DFT results

A surface Ge atom (bonded to H and 3 Si; 2.0 Å below the adsorbate-free surface's top heavy atom) beside reacted trisilylamine (split into ClH8NSi3 (with Cl from the slab, with no bond to the surface) and H (on Ge)) on Si0.5Ge0.5(100)(2×1) surface with one chlorine atom bonded to each end of every dimer (adsorbate coverage of 0.82 per nm²) was studied in PBEsol ΔSCF on r²SCAN+rVV10 geometries (remark: its lab check passed, but had no case like this; one random arrangement of the alloy; a 3p hole stands in for the 3d one; other products may be lower), where its core-level Ge 3d5/2 binding energy (from the vacuum level of the adsorbate-free surface, calibrated to one measured line) equals 35.06 eV and its core-level Ge 3d5/2 binding-energy shift (relative to the substrate's own line) equals 0.10 eV.

A surface Ge atom (bonded to 3 Ge, and to N of the adsorbate; 0.5 Å below the adsorbate-free surface's top heavy atom; one of 2 alike) beside the adsorbed product of the step Ti(NMe2)4 → Ti(NMe2)3* + NMe2* on bare Ge(100), with buckled dimers (p(2×2)) (coverage 0.78 per nm²) was studied in HSE06 ΔSCF on r²SCAN+rVV10 geometries (remark: its lab check passed, but had no case like this; a 3p hole stands in for the 3d one; the product may have lower forms), where its core-level Ge 3d5/2 binding energy (from the vacuum level of the adsorbate-free surface, calibrated to one measured line) equals 33.93 eV and its core-level Ge 3d5/2 binding-energy shift (relative to the substrate's own line) equals 0.10 eV.